Q: What does GGA-PBE give for LaCo3Sn7 (R-3c)?
A: The formation energy is -0.18 eV/atom.